First-principles data

Compound & Case & Method & Remark & log₁₀ Γ$_{v}$ (Γ$_{v}$ in s⁻¹), minimum-barrier vacancy hop, charge +2, T = 100 °C & log₁₀ Γ$_{v}$ (Γ$_{v}$ in s⁻¹), minimum-barrier vacancy hop, charge +2, T = 250 °C & log₁₀ Γ$_{v}$ (Γ$_{v}$ in s⁻¹), minimum-barrier vacancy hop, charge +2, T = 400 °C \\
\hline
vacant O site in low-density amorphous InGaZnO$_{4}$ (mass density 4.75 g/cm³) & avg. over sites & HISS + transition-state theory with r²SCAN prefactors & a learned potential made the glass; not checked against measurements & 2.9 & 5.8 & 7.4 \\